Compound  Space group  Functional  Bulk modulus K [GPa]
KCaBr3  Pnma  r²SCAN+rVV10  22